{"formula": "Zn₂CdS₂Te", "sg": "P3m1, #156", "xc": "TASK", "electron effective mass [m_0]": 0.22}
{"formula": "N₂H₈AtCl", "sg": "F4̄3m, #216", "case": "at a pressure of 3 GPa", "xc": "DD-RSH-CAM", "calculated Eg [eV]": 6.3}